Calculated properties

We ran DFT-r2SCAN on the (101) surface of ZrNi2Si2 (I4/mmm) (ending in half a plane of Zr over Ni) and found that its Δz of surface Zr (positive away from the slab center) is -0.37 Å.
We ran DFT-r2SCAN on the (001) surface plane of dysprosium molybdenum silicide Dy$_2$Mo$_3$Si$_4$ (P2$_1$/c, monoclinic) (a half layer of Mo termination above Dy) and found that its Δz of surface Mo (positive away from the slab center) is -0.31 Å.
We ran r2SCAN+U on the (101) surface plane of calcium ferrite (CaFe$_2$O$_4$) (O (out of FeO) termination above O, Fe (out of FeO) and Ca) and found that its Δz of surface O (positive away from the slab center) is -0.23 Å.
We ran DFT-r2SCAN on the (20$\bar{1}$) surface plane of gallium vanadate (GaVO$_4$) (C2/m, monoclinic) (O termination above V and O) and found that its Δz of surface O (positive away from the slab center) is 0.16 Å.
When the (221) surface of SrAlB3O7 (Cmme) (ending in half a plane of O over half a plane of O and BO) is calculated with DFT-r2SCAN, the Δz of surface O (positive away from the slab center) is 0.12 Å.
When the (100) surface plane of barium praseodymium nickel oxide BaPr$_2$NiO$_5$ (Immm, orthorhombic) (BaPr$_2$NiO$_5$ termination above BaPr$_2$NiO$_5$) is calculated with r2SCAN+U, the Δz of surface Pr (positive away from the slab center) is -0.03 Å, the Δz of surface Ba (positive away from the slab center) is -0.45 Å and the Δz of surface Ni (positive away from the slab center) is -0.05 Å.
We ran DFT-r2SCAN on the (111) surface of L12 MgAg3 (Pm-3m) (ending in MgAg3 over MgAg3) and found that its Δz of surface Mg (positive away from the slab center) is 0.06 Å and its Δz of surface Ag (positive away from the slab center) is -0.05 Å.
When the (100) surface plane of orthorhombic calcium titanate (2 O termination above Ca) is calculated with DFT-r2SCAN, the Δz of surface O (positive away from the slab center) is -0.21 Å.
We ran DFT-r2SCAN on the (010) surface plane of AgAlSeS (Cc, monoclinic) (S termination above Al) and found that its Δz of surface S (positive away from the slab center) is 0.29 Å.
We ran DFT-r2SCAN on the (100) surface of BaMg4Sn2 (P42/mnm) (ending in Sn over Mg) and found that its Δz of surface Sn (positive away from the slab center) is -0.21 Å.
When the (100) surface plane of LuAP (LuAlO$_3$) (Pnma, orthorhombic) (2 O termination above Lu) is calculated with DFT-r2SCAN, the Δz of surface O (positive away from the slab center) is -0.18 Å.
When the (10$\bar{1}$4) surface plane of lanthanum copper oxide LaCuO$_3$ (R$\bar{3}$c, rhombohedral) (O termination above LaCuO) is calculated with DFT-r2SCAN, the Δz of surface O (positive away from the slab center) is -0.23 Å.
We ran DFT-r2SCAN on the (100) surface plane of A15 vanadium-gallium (a half layer of V termination above V$_2$Ga) and found that its Δz of surface V (positive away from the slab center) is -0.04 Å.
When the (110) surface plane of cobalt aluminum boride Co$_3$Al$_2$B$_2$ (Cmmm, orthorhombic) (Al termination above B) is calculated with DFT-r2SCAN, the Δz of surface Al (positive away from the slab center) is -0.08 Å.
When the (001) surface plane of niobium iron arsenide NbFeAs (Pnma, orthorhombic) (Fe termination above As) is calculated with DFT-r2SCAN, the Δz of surface Fe (positive away from the slab center) is -0.15 Å.
We ran r2SCAN+rVV10 on the (001) surface plane of manganese aluminum telluride MnAl$_2$Te$_4$ (I$\bar{4}$2m, tetragonal) (a half layer of Mn termination above 2 Te) and found that its Δz of surface Mn (positive away from the slab center) is -2.77 Å.
We ran DFT-r2SCAN on the (100) surface plane of tetragonal pentamolybdenum trisilicide (Mo termination above Si) and found that its Δz of surface Mo (positive away from the slab center) is -0.37 Å.
We ran DFT-r2SCAN on the (110) surface plane of L12 Ni$_3$Ge (a half layer of NiGe termination above 2 Ni) and found that its Δz of surface Ni (positive away from the slab center) is -0.10 Å and its Δz of surface Ge (positive away from the slab center) is -0.12 Å.
We ran DFT-r2SCAN on the (010) surface of Mn3B (Cmcm) (ending in Mn over 2 Mn) and found that its Δz of surface Mn (positive away from the slab center) is 0.00 Å.
We ran DFT-r2SCAN on the (111) surface plane of strontium molybdenum nitride Sr$_5$Mo$_2$N$_7$ (P$\bar{1}$, triclinic) (Sr termination above Sr and N) (remark: The ionisation energy lies outside the usual range, so it may be wrong) and found that its Δz of surface Sr (positive away from the slab center) is -0.49 Å.
When the (100) surface plane of samarium chromium boride SmCrB$_4$ (Pbam, orthorhombic) (B termination above B and SmCrB) is calculated with DFT-r2SCAN, the Δz of surface B (positive away from the slab center) is -0.36 Å.
We ran DFT-r2SCAN on the (100) surface plane of Y$_6$Ru$_2$In intermetallic (Immm, orthorhombic) (Y termination above Y and Y$_2$Ru$_2$In) and found that its Δz of surface Y (positive away from the slab center) is -0.33 Å.
When the (100) surface plane of cesium tetrabromozincate (Cs$_2$ZnBr$_4$) (Pnma, orthorhombic) (Cs termination above 2 Br, Br, Zn and Cs) is calculated with r2SCAN+rVV10, the Δz of surface Cs (positive away from the slab center) is 0.01 Å.
We ran DFT-r2SCAN on the (101) surface plane of Mn$_3$GeC (I4/mcm, tetragonal) (a half layer of C termination above Mn) and found that its Δz of surface C (positive away from the slab center) is -0.26 Å.